We ran r2SCAN0 on tetragonal Ba₂TiSnO₆ (space group P4mm) and found that its calculated E_gap is 5.60 eV.

We ran r2SCAN+rVV10 on orthorhombic SnSi₃Ge₄ (space group Pmm2) and found that its calculated largest gap near E_F is 0.504 eV and its calculated highest occupied to lowest unoccupied eigenvalue gap is 0.504 eV.

We ran PET-MAD-S 1.6 (machine-learned potential) on rhombohedral InGaS₃ (space group R32) (remark: without LO-TO splitting) and found that its highest Γ-point phonon frequency is 361 cm-1.

When neutral Hf on the Nb site (Hf_Nb) (site 1 of 2) in triclinic Hf₂ZrNb₂S₁₀ (space group P1) (30-atom supercell) is calculated with LDA, the electronic density of states near the Fermi level (within about 0.4 eV) is 0.259 states/eV per atom.

We ran revTPSS on a neutral Ta-on-Mo antisite in TaMoN2 (space group Pmm2) (32-atom cell, from the pure elements) (remark: doubtful: it includes the strain energy of another functional's geometry) and found that its E_f is -1.68 eV.

When the (110) surface of zinc-blende ZnSe (space group F-43m) (18.3 Å film) is calculated with HSE06@PBE, the calculated direct gap E_g,dir is 2.436 eV. In experiments on bulk ZnSe (cubic, F-43m), the band gap is 2.8 eV.

We ran PBE on Hf6ZrTiC2N6 (space group Pm) and found that its electronic density of states near the Fermi level (within about 0.4 eV) is 0.294 states/eV per atom and its energy relative to the composition-weighted average of Hf₃ZrCN₃ and Hf₃TiCN₃ in their R3m forms is 4.995 meV/atom.

When the (111) surface of NiAg3 (space group Pm-3m) (11.3 Å film) is calculated with PBEsol, the vacuum work function is 4.76 eV.